When BeP2S6 in Fdd2 is calculated with r²SCAN, the modulus of elasticity in shear is 22 GPa and the elastic modulus (E) is 53 GPa.
When Tm₃ScS₆ in F222, no. 22 is calculated with G₀W₀@r²SCAN (remark: 4f levels left out), the lowest direct r2SCAN+G0W0 bandgap is 3.19 eV and the minimum direct gap minus fundamental gap from G0W0 on top of r2SCAN is 0.06 eV.
We ran r²SCAN on CuMnS₄ in P2₁/c, no. 14 and found that its maximum on-site magnetic moment is 4.11 Bohr magnetons, its μ0M is 0.47 T, its absolute value of the spin polarization at EF is 70 % and its min(E_non-FM) − EFM is 19 meV per magnetic atom.
We ran r²SCAN+rVV10 on NiHf₂GeTe₅ in Pm, no. 6 and found that its magnetization M is 0.00 μB per atom.
When BiSnF5 in P4mm is calculated with r²SCAN+rVV10, the ρ is 6.67 g/cm3, the formation energy ΔEcp relative to the most competing phases is 106 meV per atom and the E_coh is 3.96 eV per atom.
When S (sulphur) in P2₁/c, no. 14 is calculated with r²SCAN+D4, the computed Eg (direct) is 2.46 eV.
When TiV2O4 in Imma is calculated with r²SCAN+U, the maximum on-site magnetic moment is 2.14 Bohr magnetons, the μ0M is 0.00 T and the min(E_non-FM) − EFM is -179 meV per magnetic atom.
We ran r²SCAN on Au2Si3Bi in C2/m and found that its computed Eg is 0.00 eV.